Si doped with 4×10¹⁴ cm⁻³ Al under +0.4% strain was studied in VASP (r²SCAN) (remark: the next with an even envelope), where its energy splitting to the next level equals 29.5 meV.
Si doped with 1.3×10¹⁴ cm⁻³ As under −0.4% strain was studied in VASP (r²SCAN) (remark: the next with an even envelope), where its energy splitting to the next level equals 9.74 meV.
Within effective-mass theory with HSE06 parameters and dopant level, GaP with 1×10¹⁴ cm⁻³ Mg at +0.6% strain (remark: the next with an even envelope) is found to have an energy splitting to the next level of 32.6 meV.